Simulation summary

With LDA, we obtain for Al1 Cu1 Pt1 in Imm2 a density of states within about 0.2 eV of the Fermi level of 0.278 states/eV per atom and a mean Fermi velocity of 9.467 10⁵ m/s.
With r²SCAN, we obtain for Ge1 O6 Y2 Zn1 in R3 (remark: without LO-TO splitting) a highest zone-center phonon frequency of 691 cm⁻¹.
Calculations on ZrWVN2 in Cc with GGA-PBEsol yield a bulk modulus of 288 GPa.
With DD-RSH-CAM, we obtain for zinc-blende SiGe (under uniaxial strain of +3.6% in the [001] direction, other dimensions fixed) a computed band gap of 0.85 eV. When Si0.5Ge0.5 (alloy, amorphous) is measured, the optical gap is 1.43 eV (film, hydrogenated a-Si,Ge:H, about 50 at.% Ge, magnetron sputtered, Tauc plot).
Calculations on ZrTiW2Si2 in P4mm with revTPSS yield a formation energy of -0.54 eV per atom.
With r²SCAN, we obtain for LiNbO3-type ZnPbO3 a formation energy of -1.22 eV per atom.
With LAK, we obtain for TiNb5 in C2/m a computed band gap of 0.00 eV.
Calculations on Au1 Cl3 K4 in Pm-3m with GGA-PBEsol yield a bulk modulus of 16 GPa.
With HSE, we obtain for O8 Rb2 Se2 Sr1 in R-3m a computed band gap of 6.14 eV.
Calculations on Cu1 Ga1 Mg1 Sr1 in R3m with HSE12 (remark: doubtful) yield a mean Fermi velocity of 6.146 10⁵ m/s.
With GGA-PBEsol, we obtain for zinc-blende beryllium telluride (shear strain of +2.25% between the [110] and [001] directions) a computed smallest direct gap of 3.361 eV. Experimentally, unstrained BeTe (F-43m) has a smallest direct gap of 4.2 eV.
Calculations on K1 Na1 Te1 in P-62m with SevenNet-l3i5 (machine-learned potential) yield a formation energy of -1.01 eV per atom.
Calculations on Cu2SiS3 in Cmc21 (-3% biaxial strain in the (001) plane) with vdW-DF yield an energy relative to the unstrained cell of 14.60 meV/atom and a mean in-plane stress, positive in tension of -4.189 GPa.
With HSE12, we obtain for Ag2 Au1 O4 Ti1 Tl1 in P-42m a lowest optical phonon at the zone centre (negative if imaginary) of -108.0 cm⁻¹.
With CHGNet 0.3.0 (machine-learned potential), we obtain for Ba1 Fe1 O6 Sr1 Ta1 in F-43m (remark: not the ground state) a shear modulus (Hill average) of 68.82 GPa, a Young's modulus (Hill average) of 177.1 GPa, a highest zone-centre vibration of the computed cell of 781.5 cm⁻¹, an energy of mixing from Ba2FeTaO6 and Sr2FeTaO6 in the Fm-3m structure of 1.033 meV/atom, a Poisson's ratio (Hill average) of 0.286 and a longitudinal speed of sound in a polycrystal of 5.763 km/s.
Calculations on Ru1 Ti5 in Cmmm with GGA-PBEsol yield a lowest optical phonon at the zone centre (negative if imaginary) of 117.8 cm⁻¹.